Calculated properties

The reaction [C4H9O3P]H* + HfCl4 → [C4H9O3P]HfCl3* + HCl at a full inhibitor layer of butylphosphonic acid (bound by BuPO3H2 + OH* → PC4H10O3* + H2O; 3.4 per nm²) on amorphous SiO2 surface bearing 4.1 OH groups per nm² (A = 1.45 nm² per cell) was studied in optB88-vdW//r2SCAN+rVV10 (remark: not checked against measurements; a chelated product may be lower; one patch of a glass that a learned potential made; the separated products may be too high; the slab has a lower form), where its ΔE_rxn (separated reactants → separated products) equals -0.89 eV. cyclo[C(CHCH)CHCHCHCHCH]* → cyclo[C(CHC)CHCHCHCHCH]* + H* on Mo(111) was studied in r2SCAN+rVV10//rev-vdW-DF2 (remark: not checked against measurements), where its ΔEr (each adsorbed species calculated separately) equals -0.56 eV. *CH3O → *CH3 + *O over Ru(10-11) was studied in rev-vdW-DF2 (remark: not checked against measurements), where its ΔEr (each adsorbed species calculated separately) equals -0.98 eV. the surface reaction Rh(cyclo[CH2CH2CHCHCH2CHCHCH])_ads → Rh_ads + cyclo[CH2CH2CHCHCH2CHCHCH]_ads on Rh(111) was studied in optB88-vdW//rev-vdW-DF2 (remark: this method puts whole depositions too far uphill), where its ΔEr (each adsorbed species calculated separately) equals 0.30 eV. Within optB88-vdW//rev-vdW-DF2, SiFI3* dissociation to SiFI2* + I* on Ni-terminated δ-Ni2Si(100) (cell axes ordered b < a < c) (remark: not checked against measurements) is found to have a ΔEr (each adsorbed species calculated separately) of -1.94 eV. Within RPBE//rev-vdW-DF2, the elementary step SiHF3* + * → SiHF2* + F* on tetragonal WSi2(112) with Si termination (remark: not checked against measurements) is found to have a ΔEr (each adsorbed species calculated separately) of -0.87 eV. the surface reaction Ti(NH3)Cl4(ads) → Ti(HCl)(NH2)Cl3(ads) on TiN(100) with N/Ti termination was studied in optB88-vdW//rev-vdW-DF2 (remark: this method puts whole depositions too far uphill), where its ΔEr (each adsorbed species calculated separately) equals 1.40 eV. SiF3N(CH3)2* dissociation to SiF2N(CH3)2* + F* on the CoSi(100) surface exposing both Co and Si was studied in r2SCAN+rVV10//rev-vdW-DF2 (remark: not checked against measurements; the slab's lower magnetic state isn't used), where its ΔEr (each adsorbed species calculated separately) equals -0.73 eV. Within rev-vdW-DF2, CH2NH* → CH2N* + H* on the Si-terminated C54-TiSi2(111) surface (remark: not checked against measurements) is found to have a ΔEr (each adsorbed species calculated separately) of 0.25 eV. the dissociation step *Ir(CH2CHCH2)2(CH2CHCH) → *Ir(CH2CHCH2)2 + *CH2CHCH on the (111) facet of Ir was studied in RPBE//rev-vdW-DF2 (remark: this method puts whole depositions too far uphill), where its ΔEr (each adsorbed species calculated separately) equals -0.70 eV. the reaction cyclo[CH2CH2CH2CHCH]* → cyclo[CH2CH2CHCHCH]* + H* on Si-terminated hexagonal MoSi2(10-11) was studied in optB88-vdW//rev-vdW-DF2 (remark: not checked against measurements), where its ΔEr (each adsorbed species calculated separately) equals 0.50 eV. *CHNH2 → *CNH2 + *H over Ni(111) was studied in r2SCAN+rVV10//rev-vdW-DF2 (remark: not checked against measurements), where its ΔEr (each adsorbed species calculated separately) equals -0.58 eV. the reaction CH2CHCH2* + O* → CH2CCH2* + OH* on Cu(111) was studied in optB88-vdW//rev-vdW-DF2 (remark: not checked against measurements), where its ΔEr (each adsorbed species calculated separately) equals 0.44 eV. The reaction B-O + HCl → B-Cl + H-O of one molecule with one B-O bond in Si28B6P4O75 model of BPSG with three B and two P for every 14 Si (single representative site, bond length 1.36 Å, bond angle 137° at the leaving O, nearest neighbors 3 O for the attacked B and 1 B and 1 Si for the leaving O) was studied in r2SCAN on r2SCAN+rVV10 geometries (remark: the same calculation in r2SCAN+rVV10 missed its lab check on reaction energies; the glass is a bond-switching model; the attacked bond doesn't fully break), where its reaction energy relative to the gas-phase molecule and the pristine glass (negative = exothermic) equals 0.61 eV. The reaction Cl* + H* → HCl(g) (recombinative desorption) at neighbouring atoms of two dimers in one row (Ge-Cl and Ge-H) on otherwise hydrogen-terminated Ge(001) 2x1 surface (A = 2.56 nm² per surface cell) was studied in HSE06-D3(BJ)//r2SCAN+rVV10 with a ωB97M-V cluster correction (remark: not checked against measurements), where its reaction energy including product desorption equals 2.46 eV. Within RPBE//rev-vdW-DF2, the reaction cyclo[CH2CH2CH2CHCHCH]* → chd* + H* on Ru/Si-terminated CsCl-type RuSi(110) (chd: 1,3-cyclohexadiene) (remark: not checked against measurements) is found to have a ΔEr (each adsorbed species calculated separately) of 0.15 eV. Within rev-vdW-DF2//r2SCAN+rVV10, the etch step (*Si)3Si• + SF4(g) → (*Si)3SiF + SF3(g) (the dangling bond taking F from SF4) on Si(111) surface with each topmost Si atom bonded to one H atom (simulation cell of 1.15 nm²) (remark: not checked against measurements; a structure isn't fully relaxed) is found to have a ΔE (separated reactants → separated products) of -1.74 eV and a desorption energy E_des of the volatile product of 0.23 eV. Within r2SCAN+rVV10, the reaction O-H* + Hf(NMe2)4 → O-Hf(NMe2)3* + HNMe2 (Hf(NMe2)4 = tetrakis(dimethylamido)hafnium) at a full inhibitor layer of bis(dimethylamino)dimethylsilane (bound by SiMe2(NMe2)2 + H* → SiC4H12N* + C2H7N; 2.0 per nm²) on β-Si3N4(0001) with 6.0 × 10¹⁴ cm⁻² OH and 6.0 × 10¹⁴ cm⁻² NH (A = 1.50 nm² per cell) (remark: not checked against measurements; the separated products may be too high; the slab has a lower form) is found to have a ΔE_rxn (separated reactants → separated products) of 0.81 eV. Within rev-vdW-DF2 on r2SCAN+rVV10 geometries, the reaction Si-N + H2O → Si-OH + H-N of one molecule with one Si-N bond in amorphous SiBCN network in which 8% of the atoms are hydrogen (simulation cell Si28B24N54C8H10) (for a single typical 1.74 Å bond, target Si 4-fold coordinated by N, leaving N attached to 1 B and 2 Si at 116° and 121° to the bond) (remark: the same calculation in r2SCAN+rVV10 missed its lab check on reaction energies; the glass is a bond-switching model; other bonds change too; this glass's gap and easiest reactions may be those of defects; the attacked bond doesn't fully break) is found to have a reaction energy relative to the gas-phase molecule and the pristine glass (negative = exothermic) of 0.67 eV. Within HSE06-D3(BJ)//r2SCAN+rVV10 with a ωB97M-V cluster correction, the reaction Cl* + H* → HCl(g) (recombinative desorption) at neighbouring atoms of two dimers in one row (Si-Cl and Si-H) on Si(001) 2×1 surface, H-terminated away from the reaction site, with one Ge atom in the nearest top-layer site of the same kind not bonded to the reaction site (A = 2.36 nm² per surface cell) (remark: not checked against measurements) is found to have a reaction energy ΔE before by-product desorption, products adsorbed of 3.19 eV. The reaction O-H* + Hf(NEtMe)4 → O-Hf(NEtMe)3* + HNEtMe (Hf(NEtMe)4 = tetrakis(ethylmethylamido)hafnium) at a full inhibitor layer of (dimethylamino)trimethylsilane (bound by SiMe3(NMe2) + H* → SiC3H9* + C2H7N; 2.5 per nm²), less one molecule per cell, on amorphous HfO2 with 6.7 OH per nm² (1.19 nm² cell) was studied in r2SCAN+rVV10 (remark: not checked against measurements; one patch of a glass that a learned potential made), where its reaction energy from the separated reactants to the adsorbed products equals -1.69 eV and its ΔE_rxn (separated reactants → separated products) equals -1.97 eV. The reaction [C4H9S]* + MoO2Cl2 → Cl* + [C4H9S]MoO2Cl at a full inhibitor layer of butanethiol (bound by BuSH + OH* → C4H9S* + H2O; 5.2 per nm²), less one molecule per cell, on amorphous InGaZnO4 surface bearing 6.9 OH groups per nm² (A = 1.16 nm² per cell) was studied in rev-vdW-DF2//r2SCAN+rVV10 (remark: not checked against measurements; one patch of a glass that a learned potential made; the slab has a lower form), where its reaction energy from the separated reactants to the adsorbed products equals -0.60 eV. Within RPBE//r2SCAN+rVV10, the reaction MoOF4 → MoOF3* + F* on bare Co(0001) (0.84 nm² cell) (remark: not checked against measurements) is found to have a reaction energy from the separated reactants to the adsorbed products, with the surface annealed of -0.08 eV. Within RPBE//rev-vdW-DF2, the reaction MoOCl4* + Si* → MoOCl3* + SiCl* on Si-terminated Mo5Si3(110) (remark: this method puts whole depositions too far uphill; a bond is so stretched that an adsorbate may be little more than its pieces) is found to have a ΔEr (each adsorbed species calculated separately) of -1.23 eV.